Simulation summary

rev-vdW-DF2 gives a sheet of graphite (C) (P63/mmc) (3 layers) a lowest optical phonon at the zone centre (negative if imaginary) of 23.98 cm⁻¹. SevenNet-0 (machine-learned potential) predicts that Mo2WTa (Cmm2) has a lowest optical phonon at the zone centre (negative if imaginary) of 50.64 cm⁻¹. DFT-PBEsol gives Al4CuRu (R-3m) a lowest optical phonon at the zone centre (negative if imaginary) of 94.60 cm⁻¹. MACE-MPA-0+D3(BJ) (machine-learned potential) gives ReLi2Cl6 (R-3) a lowest optical phonon at the zone centre (negative if imaginary) of 92.40 cm⁻¹. DFT-PBEsol gives NiFeMn (P3m1) a lowest optical phonon at the zone centre (negative if imaginary) of 122.2 cm⁻¹. DFT-PBE predicts that Sc3In2AlN6 (C2/m) has a lowest optical phonon at the zone centre (negative if imaginary) of 111.1 cm⁻¹, a mean electronic relative permittivity of 8.647 and a long-wavelength refractive index (mean over directions) of 2.941. SevenNet-l3i5 (machine-learned potential) predicts that Bi2In2Ni3 (C2/m) has a lowest optical phonon at the zone centre (negative if imaginary) of 63.86 cm⁻¹. MEAM (force field) predicts that Ni2Co (C2/m) has a lowest optical phonon at the zone centre (negative if imaginary) of 143.3 cm⁻¹. PET-OMat-S+D3(BJ) (machine-learned potential) gives CdHgCl4 (C2/m) a lowest optical phonon at the zone centre (negative if imaginary) of 35.46 cm⁻¹. DFT-PBE gives Al2AsSb (R3m) a lowest optical phonon at the zone centre (negative if imaginary) of 60.05 cm⁻¹. DFT (LDA) predicts that NiFe2Mn (P4/mmm) (remark: doubtful) has a lowest optical phonon at the zone centre (negative if imaginary) of 171.3 cm⁻¹. DFT-PBEsol predicts that PdSeS (Pca21) has a lowest optical phonon at the zone centre (negative if imaginary) of 30.11 cm⁻¹. DFT-PBEsol gives Zn4CdSe3Te2 (R3m) a lowest optical phonon at the zone centre (negative if imaginary) of 25.54 cm⁻¹. PET-OMAD-S (machine-learned potential) predicts that Al12Nb (Im-3) has a lowest optical phonon at the zone centre (negative if imaginary) of 122.2 cm⁻¹. PET-OMAD-S (machine-learned potential) gives Au3CuSn4 (C2/m) a lowest optical phonon at the zone centre (negative if imaginary) of 39.24 cm⁻¹. DFT-PBEsol gives SnSiO4 (C2221) a lowest optical phonon at the zone centre (negative if imaginary) of 62.15 cm⁻¹ and a mean electronic relative permittivity of 2.819. Stillinger-Weber (force field) predicts that ZnHg4Se5 (R3m) has a lowest optical phonon at the zone centre (negative if imaginary) of 24.99 cm⁻¹. MACE-MPA-0 (machine-learned potential) gives Pd3Fe (Pmmm) a lowest optical phonon at the zone centre (negative if imaginary) of 97.60 cm⁻¹. PBE+D3 predicts that GaInSeTe (R3m) has a lowest optical phonon at the zone centre (negative if imaginary) of 55.15 cm⁻¹. SevenNet-l3i5 (machine-learned potential) gives La3LuO6 (Cm) a lowest optical phonon at the zone centre (negative if imaginary) of 64.54 cm⁻¹. PET-MAD-S 1.6+D3(BJ) (machine-learned potential) gives Zn3SSeTe (Cm) a lowest optical phonon at the zone centre (negative if imaginary) of 65.21 cm⁻¹. DFT-PBEsol gives SnVH (P-6m2) a lowest optical phonon at the zone centre (negative if imaginary) of 192.5 cm⁻¹. DFT-PBE gives In2CTe (R3m) a lowest optical phonon at the zone centre (negative if imaginary) of 55.67 cm⁻¹. PET-OMat-S (machine-learned potential) gives GaPt2Sb (Pmn21) a lowest optical phonon at the zone centre (negative if imaginary) of 51.01 cm⁻¹. MACE-MPA-0 (machine-learned potential) gives MgCd2ZnS4 (P3m1) a lowest optical phonon at the zone centre (negative if imaginary) of 32.62 cm⁻¹. PET-OMAD-S (machine-learned potential) gives Ga4InP5 (Imm2) a lowest optical phonon at the zone centre (negative if imaginary) of 60.40 cm⁻¹. DFT-PBEsol predicts that Hf2Zr3N5 (C2/m) has a lowest optical phonon at the zone centre (negative if imaginary) of 118.8 cm⁻¹. DFT-PBE predicts that Zn3Cd2S4Te (R3m) has a lowest optical phonon at the zone centre (negative if imaginary) of 20.62 cm⁻¹. SevenNet-0 (machine-learned potential) predicts that WHfN2 (P-3m1) has a lowest optical phonon at the zone centre (negative if imaginary) of 63.87 cm⁻¹. PET-OMat-S (machine-learned potential) predicts that MgCaGe2Si2 (R3m) has a lowest optical phonon at the zone centre (negative if imaginary) of 86.88 cm⁻¹. PET-OMat-S (machine-learned potential) predicts that PdPtSi2 (P21/m) has a lowest optical phonon at the zone centre (negative if imaginary) of 45.08 cm⁻¹. SevenNet-0 (machine-learned potential) predicts that Ru4CoNiAl6 (Cmmm) has a lowest optical phonon at the zone centre (negative if imaginary) of 75.46 cm⁻¹.